Computed values

With r²SCAN, we obtain for the (121) face of Fe2Pd2Pt (P4/m, No. 83) (slab: large) an adsorption energy E_ads of O at the r2SCAN level of -0.29 eV.
Calculations on the (0001) face of Al13Cu2Ge2Ni12 (P-3m1, No. 164) (slab: large) with r²SCAN yield an adsorption energy E_ads of O at the r2SCAN level of 1.06 eV, an OH adsorption energy (r2SCAN) of 0.52 eV and an atomic oxygen adsorption energy minus OH adsorption energy from the r²SCAN meta-GGA of 0.54 eV.
Calculations on the (11-20) face of B3HgSc2 (P-3m1, No. 164) with r²SCAN yield an adsorption energy E_ads of O at the r2SCAN level of -2.93 eV.
Calculations on the (0001) face of Au7Pd3 (P-6, No. 174) (slab: large) with r²SCAN yield an adsorption energy E_ads of O at the r2SCAN level of 2.46 eV, an OOH adsorption energy (r2SCAN) of 4.23 eV and an atomic oxygen adsorption energy minus OOH adsorption energy from the r²SCAN meta-GGA of -1.76 eV.
Calculations on the (112) face of CoMnPtSn (P42/mmc, No. 131) with r²SCAN yield an adsorption energy E_ads of O at the r2SCAN level of 0.00 eV.
With r²SCAN, we obtain for the (100) surface of AgTeS (P213) (slab: large) an adsorption energy E_ads of O at the r2SCAN level of 1.60 eV, an OH adsorption energy (r2SCAN) of 0.71 eV and an atomic oxygen adsorption energy minus OH adsorption energy from the r²SCAN meta-GGA of 0.89 eV.
With r²SCAN, we obtain for the (011) surface of CoNi3Si4 (Pm) an adsorption energy E_ads of O at the r2SCAN level of -0.34 eV, an adsorption energy E_ads of N at the r2SCAN level of -0.11 eV and a r2SCAN-calculated ΔΔE_ads(N − O) of 0.23 eV.
Calculations on the (110) face of Pd4TiZn3 (Im-3m, No. 229) with r²SCAN yield an adsorption energy E_ads of O at the r2SCAN level of -1.23 eV, a CO adsorption energy (r2SCAN) of -1.28 eV and an atomic oxygen adsorption energy minus CO adsorption energy from the r²SCAN meta-GGA of 0.05 eV.
With r²SCAN, we obtain for the (001) face of CdHf (P4/nmm, No. 129) (slab: large) an adsorption energy E_ads of O at the r2SCAN level of -0.01 eV.
With r²SCAN, we obtain for the (116) surface of Mn2Os3Si (I4/mmm) an adsorption energy E_ads of O at the r2SCAN level of -1.03 eV, an adsorption energy E_ads of N at the r2SCAN level of -0.93 eV and a r2SCAN-calculated ΔΔE_ads(N − O) of 0.10 eV.
Calculations on the (001) face of Au3Pd2Pt4 (Immm, No. 71) (slab: large) with r²SCAN yield an adsorption energy E_ads of O at the r2SCAN level of 2.55 eV, an OOH adsorption energy (r2SCAN) of 4.28 eV and an atomic oxygen adsorption energy minus OOH adsorption energy from the r²SCAN meta-GGA of -1.73 eV.
With r²SCAN, we obtain for the (011) face of AuPd3S4 (Pmmm, No. 47) (slab: large) an adsorption energy E_ads of O at the r2SCAN level of 1.45 eV.
Calculations on the (001) face of Co3Ir (P2/m, No. 10) (slab: large) with r²SCAN yield an adsorption energy E_ads of O at the r2SCAN level of 0.39 eV.
Calculations on the (001) face of In3Pd4Ti (Pmmn, No. 59) (slab: large) with r²SCAN yield an adsorption energy E_ads of O at the r2SCAN level of 1.23 eV, a CO adsorption energy (r2SCAN) of -0.62 eV and an atomic oxygen adsorption energy minus CO adsorption energy from the r²SCAN meta-GGA of 1.85 eV.
With r²SCAN, we obtain for the (11-2) face of Ni3Pt2Rh (C2/m, No. 12) (slab: large) an adsorption energy E_ads of O at the r2SCAN level of 0.43 eV.
Calculations on the (10-10) face of N2ScTa (P63/mmc, No. 194) (slab: large) with r²SCAN yield an adsorption energy E_ads of O at the r2SCAN level of -2.86 eV.
With r²SCAN, we obtain for the (100) face of N16Sc13Zr2 (I4/mmm, No. 139) (slab: large) an adsorption energy E_ads of O at the r2SCAN level of 0.52 eV.
Calculations on the (0001) surface of NaMg2Ti2Nb6N11 (R-3m) (slab: large) with r²SCAN yield an adsorption energy E_ads of O at the r2SCAN level of 0.55 eV.
Calculations on the (100) face of Co4N (Pm-3m, No. 221) with r²SCAN yield an adsorption energy E_ads of O at the r2SCAN level of -0.98 eV.
Calculations on the (221) face of B4Sc (P4/mbm, No. 127) with r²SCAN yield an adsorption energy E_ads of O at the r2SCAN level of -2.76 eV.
Calculations on the (011) face of Ag3BiCu3O8 (C2/m, No. 12) (slab: large) with r²SCAN yield an adsorption energy E_ads of O at the r2SCAN level of 2.96 eV, an OOH adsorption energy (r2SCAN) of 4.49 eV and an atomic oxygen adsorption energy minus OOH adsorption energy from the r²SCAN meta-GGA of -1.53 eV.
Calculations on the (0001) face of NiPt (P-3m1, No. 164) (slab: large) with r²SCAN yield an adsorption energy E_ads of O at the r2SCAN level of 1.63 eV.
With r²SCAN, we obtain for the (001) surface of Pd3Hg7 (P21/m) (slab: large) an adsorption energy E_ads of O at the r2SCAN level of 1.83 eV, an OOH adsorption energy (r2SCAN) of 3.78 eV and an atomic oxygen adsorption energy minus OOH adsorption energy from the r²SCAN meta-GGA of -1.95 eV.
With r²SCAN, we obtain for the (010) face of AgO3Pt (Cmmm, No. 65) (slab: large) an adsorption energy E_ads of O at the r2SCAN level of 2.95 eV, an OOH adsorption energy (r2SCAN) of 3.61 eV and an atomic oxygen adsorption energy minus OOH adsorption energy from the r²SCAN meta-GGA of -0.65 eV.